First-principles data

formula & symmetry & case & theory & remark & result \\
\hline
reaction Ta(CH3)3Cl2(g) + (CH3)3CNH2(g) → TaN(s) + 5/4 CH2CCH2(g) + 13/4 CH4(g) + 2 HCl(g) & - & - & r²SCAN+rVV10//rev-vdW-DF2 & this method missed its lab check, putting depositions too far uphill & electronic contribution to the reaction energy 0.94 eV; ΔG at 200 °C with each gas at 1 bar -2.13 eV; ΔG at 300 °C with each gas at 1 bar -2.68 eV; ΔG at 400 °C with each gas at 1 bar -3.22 eV \\
zircon-type HfSiO$_{4}$ & - & beryllium-for-hafnium substitution & DFT-HSE06 & a charge may not be stable & highest stable charge state 3 e \\
N migration along the fcc Ir Σ11 (113)[1-10] symmetric tilt GB & - & - & DFT-PBEsol & the same calculation in r2SCAN missed its lab check & [1-10] diffusion activation energy, migration plus any defect formation 1.04 eV; [33-2] diffusion activation energy, migration plus any defect formation 1.54 eV; change in diffusion activation energy from bulk to boundary (direction of lowest activation energy) -1.07 eV; lowest grain-boundary diffusion activation energy relative to bulk, including the segregation energy -1.68 eV \\
amorphous In-Ga oxide (In:Ga = 2:1) & - & In atom (bonded to 5 O at 2.04 to 2.18 Å), defect-free, quenched sample 7 & r²SCAN with semicore states & such values missed their lab check, which had only other elements; a learned potential made the glass; the sign means little, as η is near 1 & C_Q (e²qQ/h) of ¹¹⁵In 206 MHz \\
an interstitial N2 molecule in amorphous In-Ga oxide (In:Ga = 3:1) & - & mean over sites beside voids & DD-PBE0 + transition-state theory with r²SCAN prefactors & a learned potential made the glass; not checked against measurements; a lower hop is often missed; one hop doesn't show how mobile it is & lg of the lowest-barrier N$_{2}$ hop rate in s⁻¹ at 100 °C and charge 0 -12.3; lg of the lowest-barrier N$_{2}$ hop rate in s⁻¹ at 250 °C and charge 0 -5.2; lg of the lowest-barrier N$_{2}$ hop rate in s⁻¹ at 400 °C and charge 0 -1.3 \\
(Mg, Zr)-codoped w-GaN with Mg on 8.33% and Zr on 8.33% of cation sites & - & 0% biaxially strained (0001) film, disorder represented by a single Ga$_{40}$Mg$_{4}$Zr$_{4}$N$_{48}$ SQS, concerted polarization flip through the flat-layered hexagonal structure & DFT-PBEsol & not checked against measurements & energy barrier to polarisation reversal, ΔE$_{b}$ 412.2 meV per formula unit; energy offset of the reversed-polarization state from the starting state, without dopant migration 3.0 meV per formula unit; ferroelectric polarization P$_{s}$ along c, half of the total reversal 2P_s 125.7 μC cm⁻² \\
amorphous In-Ga-Zn oxide (In:Ga:Zn = 1:4:1) & - & O atom (bonded to 3 Ga; 3.50 Å from the defect) at interstitial H (charge +1; as a hydroxyl; nearest metals Zn at 2.5 Å, Ga at 2.5 Å, Ga at 2.6 Å, Zn at 2.6 Å and Ga at 2.7 Å) & DFT-r2SCAN & such values missed their lab check; a learned potential made the glass; the sign means little, as η is near 1 & ¹⁷O quadrupole coupling C_Q (eQV_zz/h) 5.64 MHz; asymmetry parameter η of the electric field gradient tensor 0.96 \\
surface reaction Si$_{2}$H$_{6}$(ads) + I(ads) → SiH$_{3}$SiH$_{2}$(ads) + HI(ads) on Si-terminated HfSi(210) (lattice parameters b < c < a) & - & - & rev-vdW-DF2 & this method missed its lab check; an adsorbate has partly split; the barrier may be too low, as DFT didn't follow the whole path; the barrier may be far too high, as the path may not begin at the reactant's lowest pose & E$_{TS}$ − E$_{IS}$, with the reactants adsorbed separately as the initial state 1.79 eV \\
gas-phase dissociation Pt(CO)3(NMe3) → Pt(CO)2(NMe3) + CO & - & - & r²SCAN-D4//ωB97X-D3(BJ) & not checked against measurements & 0 K bond dissociation energy 0.97 eV \\
H/Ge(110) at a coverage of one H on every top-layer Ge atom & - & etch step (*Ge)(*GeH)2Ge• + COF2(g) → (*Ge)(*GeH)2GeF + COF(g) (the dangling bond taking F from COF2), simulation box with 1.36 nm² in-plane area & transition-state theory on HSE06-D3(BJ)//r²SCAN+rVV10 & this method missed its lab check on barriers; semilocal DFT tends to lower or remove radicals' barriers & log10 of the elementary-step rate per free surface site in s⁻¹ from the gas at p = 1 Torr and T = 25 °C -19.5; log10 of the elementary-step rate per free surface site in s⁻¹ from the gas at p = 1 Torr and T = 250 °C -9.8; log10 of the elementary-step rate per free surface site in s⁻¹ from the gas at p = 1 Torr and T = 600 °C -4.4; log₁₀ of the surface reaction rate constant k (s⁻¹) from the adsorbed state at 25 °C -11.5; log₁₀ of the surface reaction rate constant k (s⁻¹) from the adsorbed state at 250 °C -1.1 \\
a-GaZnO (Ga:Zn = 1:1) & - & O atom (bonded to 4 Zn at 1.92 to 2.03 Å), sample 3, generated by quenching, no defect introduced & r²SCAN with semicore states & such values missed their lab check; a learned potential made the glass & ¹⁷O quadrupole coupling C_Q (eQV_zz/h) -2.66 MHz \\
4H-SiC & P6$_{3}$mc & vanadium-for-silicon substitution next to a sulfur-for-carbon substitution, 4H polytype, charge +1, spin 1, on the quasi-cubic site of C and the quasi-cubic site of Si, about C3v symmetry, nucleus: V with 4 C at 1.98 to 2.48 Å and 1 S at 2.31 Å, part of the defect and with the most spin & DFT-HSE06 & transition-metal guests' couplings missed their lab check; the orbital term is left out, and may be large & smallest-magnitude principal value of the ⁵¹V hyperfine tensor -11.7 MHz; middle ⁵¹V HFC tensor eigenvalue (sorted by absolute value) -136 MHz; ⁵¹V principal hyperfine parameter A$_{ii}$ of greatest magnitude -136 MHz; core-polarization contribution to the isotropic ⁵¹V hyperfine coupling constant -220 MHz \\
baddeleyite-type HfO$_{2}$ & - & sulfur-for-oxygen substitution next to a magnesium-for-hafnium substitution, charge +1, spin 1/2, on the O site with 3 Hf at a mean 2.08 Å, about C1 symmetry, nucleus: O with 4 Hf at 2.12 to 2.37 Å, 3.14 Å from the atom with the most spin & r²SCAN on HSE06 geometries & this charge is never the stable one & ¹⁷O NQCC -1.08 MHz; spin density integrated over the atom's Voronoi cell 0.030 electrons \\
wurtzite ZnO & - & hydrogen interstitial next to a zinc vacancy, M$_{tot}$ = 2 μ_B at q = +1, M$_{tot}$ = 1 μ_B at q = 0 & DFT-HSE06 & such energies were too low in their lab check & E$_{em}$ for electron capture at q = +1 (vertical, if radiative) 1.53 eV; vertical photoionization energy for hole emission from charge state +1 1.01 eV \\
gas-phase ion-pair formation e⁻ + La(SiMe3)Cl2 → LaCl2⁻ + SiMe3⁺ + e⁻ & - & - & CCSD(T)//ωB97X-D3(BJ) & not checked against measurements & thermochemical threshold E$_{th}$(0 K) 7.18 eV \\
SiO$_{2}$ over Si$_{3}$N$_{4}$ & - & N atom (bonded to 3 Si at 1.71 to 1.76 Å; 6.6 Å from the defect's centre; 2.9 Å into the amorphous Si3N4 from the interface) at interstitial O (charge -2; 0.8 Å into the amorphous SiO2 from the interface) in a stack & HSE06 ΔSCF & atoms' shifts narrowly missed their lab check; one small model of the interface; atoms move off their sites; not converged with the cell's size & N 1s BE shift (reference: mean peak position inside the amorphous Si$_{3}$N$_{4}$, defect absent) -0.84 eV \\
third transition state in the aqueous oxidation of the Si-Ge bond of Si(OH)3-Ge(SiH3)3 (a cluster model of SiGe) by HO2⁻ & - & 3 further explicit waters, etchant at 1 mol/L, multistep oxidation; at this point: Ge-O forms and O-O breaks & ωB97M-V/SMD//B3LYP-D4 & - & IAO charge on the central Si atom 1.94 e; charge of the departing Ge atom in the intrinsic atomic orbital basis -0.57 e \\
F at a subsurface interstitial site of Si-terminated Mo$_{3}$Si(110) & - & F adlayer at 4.4 at./nm² (3 at./cell), most weakly held atom buried at its energetically preferred site no more than 2.15 Å down, rest of the layer still on the surface & r²SCAN+rVV10 on rescaled rev-vdW-DF2 geometries & the same calculation in rev-vdW-DF2 missed its lab check on pure metals & energy relative to adsorbed F 5.15 eV \\
Nb at the Ru(0001)/Ta-terminated WC-type TaN(0001) coincidence interface & - & most energetically favourable site, 1 impurity atom per 1.01 nm², cell matching 16:13, misorientation 13.9°, strain on TaN 2.2%/2.2% & DFT-r2SCAN & an idealized interface, with no sites tried inside the TaN & minimum Nb-Ru distance from the solute 2.62 Å; q$_{Bader}$ of the Nb solute 1.33 e; local magnetic moment of the Nb solute from Hirshfeld analysis 0.00 μB; atomic volume of the Nb solute (Voronoi) 14.2 Å^3 \\
reaction Ni(s) + H2O2(g) → NiO(s) + H2O(g) & - & - & rev-vdW-DF2 & not checked against measurements & electronic contribution to the reaction energy -2.51 eV; ΔG at 200 °C with each gas at 1 bar -2.45 eV; ΔG at 300 °C with each gas at 1 bar -2.43 eV; ΔG at 400 °C with each gas at 1 bar -2.41 eV \\
one neon atom on suspended monolayer 1H-MoSe$_{2}$ with a single top-side selenium vacancy & - & translocation transition state & r²SCAN+rVV10 & bonds of the sheet break open; new bonds form within the sheet & guest z-position relative to the sheet's mid-plane, positive upward -1.25 Å; lateral offset from the center of the defect 1.46 Å; q$_{Bader}$(Ne) -0.09 e; closest Ne···Mo contact distance between guest and sheet 2.51 Å; closest Ne···Se contact distance between guest and sheet 2.44 Å; aperture widening (mean in-plane retreat of the nearest Mo atoms from the guest) 1.61 Å \\
Fe atom inserted into amorphous Si$_{3}$N$_{4}$ & - & average of the lowest-energy sites of the cells & HSE06 on r²SCAN geometries & not checked against measurements; a learned potential made the glass; the guest binds to a flaw of the glass in some cells & (+/2+) CTL above the VBM 2.15 eV \\
the reaction SiH2I2* → SiHI2* + H* on Si-terminated CoSi2(111) precovered with 2.7 Me-amd per nm² & - & 1.49 nm² cell, Me-amd: N,N'-dimethylacetamidinate & r²SCAN+rVV10//rev-vdW-DF2 & not checked against measurements; the layer rearranges into a lower form than its reference; the layer rearranges into a higher form than its reference, and a lower one may exist; the layer has a lower arrangement that the search missed & energy change of the surface reaction, each species adsorbed on its own -0.77 eV \\
isolated Cl adatom on Re(0001) & - & - & r²SCAN+rVV10 & - & closest Re separation at the diffusion saddle point (lowest-barrier hop) 2.48 Å; vertical distance above the clean surface's outermost atom at the saddle of the minimum-barrier hop 2.12 Å; net Bader charge at the saddle point of the lowest-energy hopping path -0.55 e; size of the adatom's Hirshfeld spin moment at the activated state of the easiest hop 0.00 μB \\